Computed values

When tetragonal Nb5Ge3 is calculated with PW91, the mean density of states in a window of roughly ±0.4 eV centred on E_F is 0.575 states/eV per atom.